1. Ir(111) with one fcc-bound O atom per four top-layer Ir atoms (2×2 periodicity), surface Ir atom (bonded to 9 Ir, and to 2 C of the adsorbate; 1.0 Å below the adsorbate-free surface's top heavy atom) beside intact adsorbed pyrrole, coverage 0.98 per nm²: r²SCAN ΔSCF on r²SCAN+rVV10 geometries (remark: its lab check passed, but had no case like this; a bond of the surface opens) binding energy Eb of the iridium 4f7/2 level with respect to the Fermi energy after calibration to one experimental line 60.52 eV, XPS chemical shift of Ir 4f7/2 from the substrate component -0.29 eV, initial-state contribution to the Ir 4f7/2 core-level shift relative to the substrate peak -0.49 eV, screening component of the substrate-referenced iridium 4f7/2 binding-energy shift 0.20 eV